{"compound": "BaMnNiSbAs", "space_group": "C2221", "method": "hybrid DFT (HSE06)", "remark": "doubtful", "average volume per atom [A^3/atom]": 24.4}
{"compound": "Al3AsSb2", "space_group": "I-4m2", "system": "-2.4% biaxial strain in the (001) plane", "method": "PET-OMAD-S+D3(BJ) (machine-learned potential)", "strain energy Es [meV per atom]": 7.950, "average in-plane normal stress (+ tensile, − compressive) [GPa]": -2.053}
{"compound": "W2InGaO8", "space_group": "Imm2", "system": "at 6 GPa", "method": "WC", "DOS near EF (about ±0.4 eV) [states/eV per atom]": 0.439}
{"compound": "CoNi2Ga", "space_group": "P4/mmm", "system": "-1% uniaxial strain along [001]", "method": "hybrid DFT (HSE06)", "remark": "doubtful", "strain energy Es [meV per atom]": 0.082, "uniaxial stress σ (positive in tension) [GPa]": -0.964}